Computed values

## monoclinic As₂Hf₃P₂Zr₃ (Cm)
PBEsol results
enthalpy of formation: -0.96 eV/atom

## tetragonal GaIr₂Ta (I4/mmm)
PBEsol results
enthalpy of formation: -0.59 eV/atom

## orthorhombic NiPtRh₆ (Cmmm)
PBEsol results
remark: doubtful: it relaxed to a cell whose proportions differ from the given one's by over 8%
enthalpy of formation: 0.01 eV/atom

## monoclinic ClHfS₂Tl (P2₁/m)
revTPSS results
remark: doubtful: it includes the strain energy of another functional's geometry
enthalpy of formation: -1.35 eV/atom

## In10AlGaP12 (Cm)
PBEsol+D3(BJ) results
remark: doubtful: it includes the strain energy of another functional's geometry
enthalpy of formation: -0.19 eV/atom

## hexagonal Co₃Pd₂ (P6₃/mmc)
LDA results
enthalpy of formation: 0.12 eV/atom

## orthorhombic BiBrO₂Sn (Fmm2)
MACE-MPA-0 (machine-learned potential) results
enthalpy of formation: -1.36 eV/atom

## monoclinic As₄HfTiW₂ (Cm)
PBEsol results
enthalpy of formation: -0.49 eV/atom

## rhombohedral Ir₆Nb₇ (R-3m)
PBEsol results
enthalpy of formation: -0.48 eV/atom

## monoclinic NbP₂Ta (C2)
PET-MAD-S 1.6+D3(BJ) (machine-learned potential) results
enthalpy of formation: -1.11 eV/atom

## Hf2CoAu (P21/m)
SevenNet-l3i5 (machine-learned potential) results
enthalpy of formation: -0.43 eV/atom

## rhombohedral AgAu₂Mg₄Rh (R-3m)
PBEsol results
enthalpy of formation: -0.47 eV/atom